Relaxed structures from a DFT study of interstitial O in a stack of amorphous Ta2O5 between TiN(001) electrodes with 5.2 more O per nm²

They can include metastable forms and reference structures, such as a clean host or a free molecule. Learned potentials proposed many of the starting structures, and made any amorphous part.

A periodic cell (N65O113Ta40Ti65), relaxed in HSE06:
283
Lattice="10.79 0 0 0 10.79 0 -1.1909 1.031 29.9205" pbc="T T T"
Ti 9.644 1.371 0.042
Ti 10.422 7.92 0.04
Ti 7.956 9.648 0.007
Ti 7.105 2.908 0.115
Ti 0.622 3.811 0.113
Ti 6.349 7.166 0.098
Ti 1.313 10.434 0.113
N 2.597 4.23 0.234
N 7.55 0.886 0.316
N 0.955 1.744 0.306
N 5.062 2.53 0.278
N 9.217 3.355 0.323
N 6.766 5.023 0.305
N 0.09 5.897 0.274
N 4.216 6.743 0.273
N 8.396 7.528 0.26
N 1.781 8.405 0.302
N 5.935 9.236 0.291
N 10.068 10.029 0.318
N 3.416 0.107 0.405
Ti 5.507 0.491 0.429
N 5.502 0.496 2.329
N 9.651 1.323 2.306
N 7.151 2.973 2.302
N 0.517 3.821 2.289
Ti 2.612 4.215 2.334
N 4.661 4.648 2.275
Ti 6.732 5.094 2.326
N 8.815 5.47 2.321
Ti 0.099 5.898 2.332
N 2.169 6.304 2.299
Ti 4.242 6.673 2.317
N 6.323 7.124 2.274
Ti 8.391 7.543 2.346
N 10.473 7.954 2.299
Ti 1.796 8.386 2.348
N 3.837 8.799 2.325
N 7.989 9.613 2.314
N 1.336 10.451 2.29
Ti 3.322 0.115 2.405
Ti 7.669 0.886 2.411
Ti 0.907 1.729 2.365
N 3.007 2.166 2.366
Ti 5.057 2.664 2.393
Ti 9.213 3.396 2.353
Ti 5.886 9.115 2.392
Ti 10.099 10.042 2.355
Ti 5.506 0.484 4.432
Ti 9.617 1.353 4.439
N 0.929 1.744 4.441
Ti 7.128 2.969 4.439
N 9.226 3.403 4.45
Ti 0.517 3.882 4.436
N 2.593 4.242 4.412
Ti 4.647 4.643 4.42
Ti 8.86 5.455 4.441
N 0.091 5.891 4.418
Ti 2.118 6.315 4.446
N 4.248 6.724 4.436
Ti 6.359 7.15 4.408
N 8.393 7.545 4.447
Ti 10.437 7.897 4.446
N 1.753 8.372 4.424
Ti 3.866 8.809 4.449
Ti 7.953 9.648 4.435
N 10.045 10.036 4.449
Ti 1.357 10.418 4.425
N 7.57 0.915 4.478
Ti 3.033 2.147 4.491
N 5.078 2.575 4.458
N 6.738 5.054 4.458
N 5.917 9.203 4.456
N 3.42 10.859 4.451
N 5.497 0.498 6.543
Ti 0.837 1.686 6.496
Ti 5.162 2.639 6.533
N 0.504 3.822 6.542
Ti 2.626 4.251 6.495
Ti 0.058 5.884 6.494
Ti 4.309 6.657 6.528
Ti 1.765 8.414 6.485
Ti 5.902 9.178 6.545
Ti 10.066 10.075 6.531
Ti 3.387 10.878 6.506
Ti 7.625 0.884 6.565
N 9.623 1.333 6.601
N 3.002 2.162 6.582
N 7.163 2.998 6.608
Ti 9.173 3.396 6.554
N 4.676 4.639 6.562
Ti 6.72 5.102 6.606
N 8.805 5.486 6.557
N 2.173 6.298 6.562
N 6.321 7.135 6.578
Ti 8.342 7.549 6.559
N 10.461 7.966 6.565
N 3.829 8.788 6.555
N 7.975 9.622 6.577
N 1.338 10.449 6.564
N 0.964 1.725 8.547
Ti 2.977 2.147 8.511
N 2.586 4.211 8.519
N 1.74 8.359 8.529
N 5.891 9.208 8.546
N 3.408 10.905 8.547
N 5.074 2.553 8.616
N 9.238 3.428 8.578
N 0.09 5.898 8.567
N 4.236 6.707 8.599
N 8.378 7.558 8.597
N 10.054 10.066 8.617
N 7.581 0.919 8.662
Ti 0.518 3.847 8.75
N 6.741 5.082 8.682
Ti -0.284 7.983 8.707
Ti 3.81 8.741 8.733
Ti 2.159 6.301 8.753
Ti 5.465 0.507 8.93
Ti 7.231 3.031 8.926
Ti 1.347 10.453 8.891
Ti 9.697 1.322 8.971
Ti 6.264 7.143 9.01
Ti 7.959 9.629 8.963
Ti 4.575 4.545 9.105
Ti 8.846 5.561 9.076
O 0.585 3.69 10.49
O -0.297 8.006 10.525
O 3.629 8.881 10.473
O 2.189 6.128 10.592
O 1.616 10.462 10.622
O 5.169 11.077 10.627
O 10.012 1.479 10.704
O 7.495 3.189 10.673
O 4.248 4.226 10.723
O 6.16 7.44 10.713
O 7.687 9.532 10.688
O 9.013 5.839 10.788
O 3.158 1.657 11.492
Ta 3.404 10.51 11.473
Ta 0.185 2.581 12.033
Ta 9.879 7.234 12.07
Ta 6.644 8.749 12.214
O 5.697 2.787 12.407
Ta 2.189 5.676 12.375
Ta 7.446 3.478 12.579
O 4.727 9.546 12.639
Ta 3.868 3.037 12.677
O 9.505 3.442 12.655
O 1.799 3.651 12.665
O 8.156 7.724 12.72
O 0.321 5.984 12.784
O 2.763 7.28 13.043
O -0.083 8.678 13.009
O 0.676 1.069 13.079
O 3.836 4.921 13.225
O 6.941 5.142 13.166
O 2.513 10.036 13.194
O 7.078 10.253 13.249
O 5.551 7.559 13.503
O 7.715 2.178 13.933
Ta 0.617 10.127 13.985
Ta 3.781 8.579 14.119
O 9.503 10.642 14.138
O 3.954 2.134 14.279
Ta 5.819 5.926 14.706
Ta 7.879 11.253 14.708
O 1.702 8.562 15.029
O 5.714 4.03 15.073
O 7.369 6.701 15.329
O 4.212 6.961 15.384
O 4.317 9.697 15.517
O 6.008 0.952 15.656
O 0.562 10.687 15.804
O 9.887 7.991 15.906
O 7.344 9.701 15.852
Ta 4.924 2.557 16.004
O 3.315 3.488 16.342
O 1.185 5.769 16.296
O 8.873 1.214 16.403
Ta 8.118 8.103 16.546
Ta 0.953 7.578 16.557
O 0.709 2.805 16.679
O 5.704 5.7 16.904
Ta 0.101 1.151 17.139
Ta 5.45 10.303 17.069
O 5.83 8.4 17.234
O 4.218 1.22 17.415
Ta 1.957 4.261 17.393
O 2.644 7.963 17.393
O 6.29 3.05 17.457
Ta 4.297 7.01 17.506
O 8.635 3.689 17.752
O 8.228 6.52 17.823
Ta 7.173 4.857 17.905
O 3.265 5.486 18.015
O 8.627 8.953 18.131
O 6.793 11.192 18.121
Ta 8.033 1.863 18.196
O 1.534 11.291 18.212
O 0.157 7.614 18.335
O 9.791 1.255 18.693
O 4.143 9.99 18.66
O 2.561 2.902 18.835
O 0.685 4.515 18.858
Ta 3.147 0.964 19.161
O 4.676 7.458 19.267
Ta 9.349 7.642 19.391
O 6.759 5.022 19.632
O 7.924 2.355 20.055
Ta 1.248 3.544 20.349
O 7.414 7.884 20.257
Ta 3.719 8.748 20.319
O 4.66 1.199 20.402
O 9.093 6.088 20.389
O 2.563 10.3 20.644
O 1.88 1.716 20.761
O 9.705 8.854 20.856
O 2.428 4.681 21.1
O 2.791 7.372 21.113
O -0.46 3.328 21.188
O 7.111 10.519 21.234
Ta 7.222 6.212 21.251
O 5.346 5.961 21.513
O 4.835 9.192 21.683
Ta 8.507 2.979 21.759
Ta 8.137 9.108 21.883
Ta 5.65 0.791 22
O 7.932 4.659 22.226
Ta 3.578 5.876 22.231
O 6.694 2.219 22.347
Ta 2.084 11.467 22.447
O 7.531 7.482 22.704
O 3.98 1.382 22.959
O 0.434 11.008 23.105
O 4.005 4.303 23.227
O 9.144 2.033 23.274
O 1.816 2.38 23.321
O 1.807 5.934 23.27
O 2.83 9.907 23.45
O 8.842 9.993 23.37
O 4.179 7.243 23.467
O 5.801 10.362 23.597
Ta 4.427 9.088 23.803
Ta 3.334 2.905 24.357
Ta 9.703 11.41 24.393
Ta 1.381 5.842 25.008
O 0.476 7.585 25.084
O 5.137 3.01 25.341
O 2.394 4.184 25.352
O -0.282 5.031 25.49
O 0.279 1.326 25.587
O 2.999 1.434 25.715
O 4.58 8.72 25.659
O 8.364 1.187 25.775
O 7.837 4.273 25.913
O 9.567 9.961 25.907
O 5.472 5.899 26.023
O 2.653 6.793 26.073
Ta 6.058 4.154 26.395
O 1.319 9.817 26.363
O 9.204 7.201 26.456
Ta -0.069 8.545 26.567
Ta 9.144 5.421 26.755
Ta 4.322 7.177 26.762
Ta 1.653 11.658 26.835
Ta 8.785 11.178 27.423
O 1.872 2.506 28.084
O 7.636 6.019 28.115
O 0.781 7.621 28.1
O 7.073 10.715 28.145
O 8.534 2.178 28.224
O 5.839 3.74 28.169
O -0.659 4.831 28.219
O 3.684 5.854 28.183
O 5.026 8.135 28.228
O 9.346 9.248 28.194
O 2.696 10.534 28.235
O -0.094 11.462 28.163
Ti 1.851 3.047 29.738
Ti 7.598 6.383 29.804
Ti 0.994 7.43 29.849
Ti 3.463 5.67 29.888
Ti 2.68 9.945 29.857

A periodic cell (N65O113Ta40Ti65), relaxed in HSE06:
283
Lattice="10.79 0 0 0 10.79 0 -1.1909 1.031 29.9205" pbc="T T T"
Ti 9.654 1.361 0.022
Ti 10.431 7.907 0.039
Ti 7.96 9.639 0.004
Ti 7.114 2.906 0.123
Ti 0.627 3.806 0.102
Ti 6.359 7.155 0.077
Ti 1.325 10.425 0.119
N 2.607 4.224 0.211
N 8.404 7.517 0.238
N 7.557 0.877 0.301
N 0.96 1.734 0.289
N 5.068 2.526 0.256
N 9.225 3.346 0.305
N 6.773 5.021 0.281
N 0.095 5.886 0.254
N 4.226 6.735 0.25
N 1.79 8.393 0.283
N 5.942 9.23 0.274
N 10.074 10.021 0.298
N 3.423 0.098 0.387
Ti 5.509 0.486 0.41
N 5.509 0.49 2.309
N 9.659 1.318 2.282
Ti 0.907 1.735 2.347
N 3.015 2.16 2.345
N 7.157 2.968 2.281
Ti 9.221 3.378 2.335
N 0.526 3.815 2.268
Ti 2.626 4.222 2.316
N 4.672 4.642 2.253
Ti 6.735 5.094 2.307
N 8.821 5.463 2.304
Ti 0.108 5.877 2.317
N 2.177 6.296 2.272
Ti 4.25 6.667 2.296
N 6.332 7.118 2.251
Ti 8.403 7.544 2.328
N 10.481 7.947 2.277
Ti 1.807 8.364 2.332
N 3.845 8.79 2.301
N 7.997 9.605 2.29
Ti 10.099 10.048 2.336
N 1.344 10.444 2.273
Ti 3.334 0.107 2.387
Ti 7.68 0.873 2.391
Ti 5.064 2.658 2.372
Ti 5.896 9.105 2.373
Ti 5.502 0.492 4.413
Ti 9.631 1.344 4.42
N 0.939 1.738 4.422
N 5.087 2.573 4.439
Ti 7.134 2.977 4.413
N 9.236 3.4 4.432
Ti 0.524 3.877 4.413
N 2.602 4.237 4.396
Ti 4.658 4.629 4.4
N 6.747 5.05 4.439
Ti 8.867 5.46 4.421
N 0.102 5.888 4.403
Ti 2.13 6.32 4.42
N 4.258 6.72 4.418
Ti 6.371 7.133 4.386
N 8.399 7.54 4.429
Ti 10.442 7.893 4.42
N 1.764 8.37 4.405
Ti 3.877 8.818 4.428
N 5.927 9.2 4.437
Ti 7.961 9.632 4.415
N 10.054 10.029 4.43
Ti 1.373 10.41 4.404
N 3.428 10.854 4.431
N 7.576 0.911 4.458
Ti 3.045 2.132 4.467
N 5.503 0.496 6.519
Ti 7.637 0.88 6.544
Ti 0.838 1.698 6.473
Ti 5.178 2.633 6.513
Ti 9.18 3.383 6.537
N 0.514 3.819 6.521
Ti 2.64 4.276 6.476
N 4.688 4.639 6.54
N 8.815 5.484 6.53
Ti 0.076 5.87 6.479
N 2.182 6.299 6.55
Ti 4.31 6.665 6.518
Ti 8.355 7.555 6.543
N 10.473 7.962 6.539
Ti 1.782 8.387 6.468
N 3.838 8.785 6.537
Ti 5.912 9.171 6.528
Ti 10.07 10.082 6.508
N 1.349 10.446 6.537
Ti 3.403 10.865 6.482
N 9.633 1.332 6.581
N 3.011 2.161 6.558
N 7.17 2.997 6.583
Ti 6.723 5.106 6.595
N 6.334 7.133 6.554
N 7.985 9.619 6.563
N 0.977 1.725 8.523
Ti 2.99 2.142 8.479
N 2.594 4.216 8.503
N 0.111 5.894 8.546
N 1.754 8.357 8.513
N 5.904 9.21 8.533
N 3.416 10.905 8.516
N 7.589 0.919 8.642
N 5.082 2.549 8.589
N 9.244 3.427 8.558
N 4.242 6.711 8.588
N 8.39 7.563 8.575
N 10.063 10.063 8.594
Ti 0.537 3.845 8.727
N 6.755 5.078 8.658
Ti -0.276 7.99 8.691
Ti 3.818 8.748 8.734
Ti 2.172 6.306 8.786
Ti 5.467 0.507 8.921
Ti 9.704 1.324 8.947
Ti 7.239 3.029 8.924
Ti 7.97 9.635 8.928
Ti 1.361 10.456 8.867
Ti 6.28 7.149 9.009
Ti 4.591 4.547 9.083
Ti 8.86 5.554 9.06
O 0.604 3.69 10.464
O -0.28 7.982 10.485
O 3.634 8.891 10.468
O 2.219 6.166 10.638
O 1.638 10.47 10.6
O 5.147 11.099 10.608
O 10.003 1.5 10.668
O 7.486 3.194 10.668
O 4.278 4.236 10.687
O 6.194 7.429 10.698
O 7.714 9.561 10.676
O 9.03 5.817 10.754
O 3.163 1.646 11.543
Ta 3.391 10.514 11.501
Ta 0.189 2.596 12.009
Ta 9.925 7.239 12.07
Ta 6.736 8.786 12.199
O 5.689 2.858 12.426
Ta 2.19 5.708 12.429
O 9.505 3.437 12.645
Ta 7.454 3.479 12.587
O 4.803 9.54 12.59
Ta 3.851 3.049 12.722
O 1.789 3.678 12.662
O 8.198 7.696 12.694
O 0.311 5.947 12.798
O -0.008 8.65 12.94
O 0.645 1.04 12.976
O 3.824 4.954 13.203
O 2.691 7.308 13.227
O 2.559 9.978 13.219
O 7.012 5.13 13.285
O 7.137 10.194 13.318
O 5.594 7.55 13.493
O 7.704 2.114 13.862
Ta 0.581 10.157 14.003
Ta 3.921 8.571 14.06
O 9.51 10.469 14.207
O 3.937 2.181 14.306
Ta 5.907 5.965 14.774
Ta 7.908 11.29 14.811
O 5.6 4.123 15.154
O 1.312 8.671 15.243
O 7.432 6.878 15.345
O 4.259 6.99 15.389
O 4.32 9.694 15.504
O 0.773 11.134 15.643
O 6.019 1.099 15.774
O 7.275 9.823 15.996
O 9.058 1.23 16.153
Ta 4.829 2.667 16.15
O 3.1 3.447 16.323
O 9.7 8.106 16.254
O 1.05 5.881 16.482
Ta 7.903 8.128 16.735
Ta 0.81 7.694 16.782
O 0.476 3.012 16.871
O 5.849 5.888 16.937
Ta -0.042 1.267 17.037
Ta 5.416 10.406 17.064
O 8.427 4.123 17.278
O 5.794 8.481 17.277
O 4.133 1.189 17.421
Ta 1.854 4.316 17.438
Ta 4.268 7.03 17.476
O 2.592 7.984 17.494
O 5.774 3.355 17.668
O 3.323 5.474 17.93
Ta 7.045 4.753 18.072
O 8.117 6.782 18.199
O 1.486 11.286 18.169
O 8.37 9.239 18.346
O 6.72 11.142 18.319
O 9.774 0.77 18.623
O 0.028 7.876 18.599
O 4.114 9.997 18.715
O 2.447 2.886 18.846
O 0.756 4.679 19.028
Ta 2.996 0.89 19.131
O 4.706 7.393 19.258
Ta 8.211 10.956 19.445
Ta 9.178 7.811 19.569
O 7.288 4.841 19.979
Ta 3.725 8.643 20.299
O 4.568 1.449 20.394
O 8.339 1.883 20.389
Ta 1.306 3.553 20.402
O 7.249 7.885 20.545
O 9.059 9.525 20.702
O 2.638 10.272 20.717
O 1.775 1.642 20.785
O 9.259 6.523 20.878
O 6.83 10.658 20.98
O 2.622 4.552 21.123
O 2.795 7.274 21.108
O -0.386 3.478 21.301
Ta 7.283 6.123 21.472
O 5.385 5.842 21.565
O 4.91 8.923 21.642
Ta 5.554 1.081 21.897
Ta 8.619 3.036 21.862
Ta 7.527 9.187 22.16
O 6.642 2.461 22.259
Ta 3.619 5.795 22.252
O 8.078 4.732 22.536
Ta 2.09 11.41 22.468
O 7.215 7.515 22.979
O 4.05 1.301 23.072
O 0.451 10.925 23.111
O 9.154 2.021 23.313
O 1.88 2.33 23.328
O 4.036 4.273 23.329
O 1.806 5.841 23.26
O 8.752 9.978 23.327
O 6.064 10.183 23.288
O 2.932 9.844 23.424
O 4.137 7.201 23.502
Ta 4.525 9.001 23.721
Ta 9.693 11.328 24.404
Ta 3.321 2.9 24.461
Ta 1.391 5.849 25
O 0.484 7.566 25.067
O 5.135 2.959 25.392
O 2.387 4.174 25.43
O -0.257 5.016 25.486
O 0.272 1.264 25.561
O 4.741 8.709 25.578
O 8.357 1.14 25.751
O 2.991 1.4 25.751
O 7.858 4.221 25.919
O 9.551 9.912 25.879
O 5.499 5.876 26.012
O 2.702 6.831 26.016
Ta 6.077 4.134 26.404
O 9.205 7.173 26.429
O 1.302 9.782 26.363
Ta -0.077 8.504 26.572
Ta 9.156 5.39 26.74
Ta 4.366 7.188 26.722
Ta 1.632 11.617 26.861
Ta 8.784 11.151 27.422
O 1.86 2.489 28.075
O 3.708 5.866 28.145
O 7.647 6.003 28.094
O 0.782 7.581 28.082
O 7.076 10.695 28.131
O -0.094 11.448 28.149
O 8.534 2.154 28.2
O 5.855 3.736 28.171
O -0.653 4.808 28.204
O 5.023 8.153 28.197
O 9.358 9.235 28.177
O 2.692 10.511 28.222
Ti 1.853 3.041 29.726
Ti 3.474 5.665 29.849
Ti 7.608 6.376 29.784
Ti 1.002 7.415 29.842
Ti 2.685 9.928 29.855

A periodic cell (N65O112Ta40Ti65), relaxed in HSE06:
282
Lattice="10.79 0 0 0 10.79 0 -1.1909 1.031 29.9205" pbc="T T T"
Ti 7.987 9.651 0.034
Ti 9.67 1.374 0.07
Ti 7.132 2.902 0.131
Ti 0.652 3.814 0.124
Ti 6.382 7.17 0.118
Ti 10.455 7.911 0.064
Ti 1.349 10.427 0.141
N 2.633 4.225 0.245
N 7.584 0.885 0.326
N 0.989 1.743 0.322
N 5.092 2.533 0.29
N 9.248 3.354 0.334
N 6.795 5.022 0.314
N 0.119 5.894 0.28
N 4.251 6.74 0.283
N 8.426 7.522 0.271
N 1.818 8.405 0.311
N 5.966 9.231 0.304
N 10.1 10.029 0.321
N 3.447 0.105 0.419
Ti 5.54 0.485 0.436
N 5.531 0.492 2.34
N 9.684 1.318 2.322
N 7.181 2.968 2.313
N 0.551 3.817 2.298
Ti 2.635 4.203 2.341
N 4.692 4.642 2.292
Ti 6.776 5.087 2.334
N 8.848 5.463 2.321
Ti 0.116 5.896 2.34
N 2.203 6.299 2.312
Ti 4.284 6.669 2.325
N 6.353 7.117 2.282
N 10.505 7.95 2.302
N 3.869 8.791 2.331
N 8.021 9.609 2.324
N 1.366 10.444 2.298
Ti 3.355 0.108 2.416
Ti 7.688 0.888 2.42
Ti 0.953 1.722 2.369
N 3.038 2.163 2.372
Ti 5.077 2.656 2.4
Ti 9.255 3.402 2.36
Ti 8.412 7.526 2.35
Ti 1.838 8.386 2.357
Ti 5.915 9.115 2.4
Ti 10.135 10.028 2.361
Ti 5.556 0.473 4.436
Ti 9.636 1.345 4.449
N 0.961 1.737 4.45
Ti 0.558 3.871 4.443
N 2.627 4.229 4.42
Ti 4.671 4.639 4.444
Ti 8.89 5.443 4.445
N 0.122 5.879 4.42
N 4.278 6.715 4.439
Ti 6.383 7.147 4.413
N 8.428 7.535 4.448
N 1.783 8.363 4.43
Ti 7.996 9.649 4.448
Ti 1.373 10.412 4.429
N 7.604 0.905 4.478
Ti 3.068 2.148 4.509
N 5.109 2.564 4.46
Ti 7.158 2.948 4.453
N 9.257 3.395 4.454
N 6.768 5.045 4.463
Ti 2.154 6.3 4.456
Ti 10.482 7.89 4.45
Ti 3.885 8.785 4.463
N 5.949 9.194 4.458
N 10.077 10.029 4.451
N 3.453 10.85 4.465
Ti 7.645 0.882 6.543
Ti 0.898 1.671 6.518
Ti 5.174 2.607 6.537
Ti 2.638 4.207 6.506
Ti 0.08 5.879 6.493
Ti 4.348 6.647 6.52
Ti 1.805 8.412 6.49
Ti 5.922 9.168 6.539
Ti 10.113 10.057 6.529
Ti 3.408 10.877 6.524
N 5.534 0.485 6.559
N 9.661 1.321 6.608
N 3.038 2.147 6.607
N 7.194 2.982 6.618
Ti 9.219 3.399 6.56
N 0.538 3.809 6.552
N 4.705 4.623 6.599
Ti 6.774 5.087 6.591
N 8.835 5.472 6.57
N 2.206 6.284 6.575
N 6.349 7.12 6.584
Ti 8.364 7.521 6.559
N 10.493 7.956 6.562
N 3.861 8.77 6.564
N 8.012 9.613 6.591
N 1.368 10.436 6.576
N 2.619 4.202 8.533
N 1.77 8.348 8.53
N 5.922 9.19 8.541
N 0.995 1.709 8.551
Ti 3.031 2.127 8.572
N 5.125 2.538 8.611
N 9.266 3.421 8.574
N 0.115 5.883 8.567
N 4.275 6.684 8.599
N 8.403 7.535 8.586
N 10.082 10.054 8.605
N 3.433 10.871 8.571
N 7.617 0.901 8.659
Ti 0.553 3.85 8.717
N 6.761 5.071 8.672
Ti 2.195 6.28 8.727
Ti -0.247 7.945 8.675
Ti 3.831 8.726 8.687
Ti 5.527 0.468 8.902
Ti 9.695 1.323 8.916
Ti 7.222 2.98 8.867
Ti 8.014 9.633 8.876
Ti 1.354 10.439 8.877
Ti 4.637 4.568 8.951
Ti 8.862 5.531 9.05
Ti 6.297 7.144 8.978
O 0.596 3.721 10.483
O -0.275 7.967 10.502
O 3.652 8.849 10.481
O 2.237 6.126 10.643
O 1.625 10.439 10.62
O 5.229 11.03 10.624
O 10.016 1.485 10.691
O 7.499 3.118 10.672
O 4.336 4.202 10.672
O 6.18 7.45 10.703
O 7.758 9.539 10.673
O 9.002 5.821 10.788
O 3.188 1.709 11.171
Ta 3.438 10.477 11.373
Ta 0.2 2.561 11.947
Ta 9.854 7.221 12.025
Ta 6.713 8.792 12.091
Ta 3.926 3.124 12.267
Ta 2.169 5.686 12.394
O 5.723 2.718 12.458
Ta 7.523 3.4 12.531
O 1.901 3.681 12.582
O 4.798 9.547 12.607
O 9.536 3.417 12.654
O 8.133 7.712 12.721
O 0.313 6.003 12.785
O -0.144 8.732 12.919
O 0.753 1.062 12.983
O 2.564 9.966 13.147
O 3.961 4.961 13.159
O 6.945 5.052 13.154
O 2.744 7.277 13.166
O 7.101 10.271 13.255
O 5.545 7.523 13.441
Ta 0.625 10.133 13.902
O 3.781 2.035 13.981
O 7.742 2.161 13.955
Ta 3.87 8.556 14.02
O 9.518 10.669 14.176
Ta 5.683 5.81 14.468
Ta 7.861 11.227 14.704
O 1.408 8.567 15.027
O 5.481 4.005 15.273
O 4.252 6.883 15.391
O 7.05 6.488 15.538
O 4.232 9.689 15.502
Ta 4.507 2.422 15.61
O 5.95 1.027 15.688
O 0.681 10.864 15.684
O 7.221 9.691 15.843
O 9.635 7.927 15.917
O 2.974 3.379 16.17
O 0.949 5.756 16.263
O 8.866 1.062 16.5
Ta 0.757 7.581 16.52
Ta 7.884 8.057 16.573
O 0.423 2.828 16.754
Ta 5.327 10.321 17.017
Ta 0.066 1.091 17.114
O 5.726 8.376 17.217
O 4.15 1.286 17.317
Ta 1.765 4.269 17.333
O 2.504 7.924 17.295
O 5.499 5.528 17.499
Ta 4.156 7.012 17.487
O 7.606 3.228 17.564
O 3.04 5.491 17.898
O 8.298 6.453 17.899
Ta 7.135 4.99 18.066
O 8.417 8.904 18.137
O 6.684 11.1 18.212
O 1.534 11.294 18.19
O 0.048 7.761 18.328
Ta 8.065 1.536 18.36
O 4.071 10.052 18.607
O 9.823 0.995 18.765
O 2.485 2.947 18.787
O 0.551 4.505 18.858
Ta 3.094 1.038 19.143
O 4.492 7.5 19.24
Ta 9.298 7.743 19.466
O 6.959 4.92 19.832
O 8.054 2.319 20.097
O 7.374 7.898 20.325
Ta 3.648 8.82 20.339
O 4.653 1.252 20.351
Ta 1.243 3.618 20.353
O 9.153 6.217 20.508
O 2.515 10.383 20.63
O 1.893 1.803 20.765
O 9.633 8.999 20.878
O 2.448 4.785 21.032
O -0.435 3.404 21.238
O 2.752 7.473 21.186
O 7.097 10.593 21.197
Ta 7.248 6.266 21.396
O 5.371 6.015 21.518
O 4.814 9.279 21.652
Ta 8.531 3.042 21.831
Ta 8.082 9.212 21.948
Ta 5.622 0.862 21.973
Ta 3.579 5.919 22.245
O 6.688 2.288 22.294
O 7.992 4.725 22.362
Ta 2.065 11.52 22.461
O 7.507 7.568 22.799
O 4.002 1.434 22.949
O 0.417 11.069 23.091
O 4 4.35 23.215
O 9.144 2.109 23.324
O 1.835 2.424 23.34
O 1.829 5.961 23.278
O 4.205 7.308 23.449
O 8.822 10.085 23.395
O 2.839 9.976 23.455
O 5.839 10.387 23.551
Ta 4.439 9.144 23.811
Ta 3.349 2.949 24.396
Ta 9.712 11.473 24.471
Ta 1.391 5.897 25.022
O 0.488 7.621 25.091
O 5.158 3.07 25.335
O 2.422 4.229 25.368
O -0.251 5.059 25.504
O 0.318 1.354 25.599
O 3.021 1.468 25.723
O 4.588 8.762 25.653
O 8.388 1.231 25.813
O 7.865 4.293 25.921
O 9.586 9.997 25.923
O 5.509 5.945 26.035
O 2.678 6.831 26.073
Ta 6.088 4.196 26.414
O 1.336 9.839 26.374
O 9.231 7.221 26.468
Ta -0.052 8.57 26.6
Ta 9.167 5.441 26.778
Ta 4.347 7.21 26.782
Ta 1.696 11.67 26.876
Ta 8.815 11.188 27.475
O 1.912 2.511 28.1
O 7.66 6.013 28.119
O 0.807 7.632 28.104
O 8.565 2.186 28.245
O 5.863 3.747 28.173
O -0.626 4.839 28.225
O 3.716 5.877 28.181
O 5.057 8.162 28.233
O 9.385 9.259 28.203
O 2.737 10.55 28.241
O 7.101 10.716 28.162
O -0.052 11.471 28.173
Ti 1.886 3.05 29.765
Ti 7.63 6.378 29.821
Ti 3.49 5.675 29.893
Ti 1.021 7.429 29.866
Ti 2.712 9.941 29.872
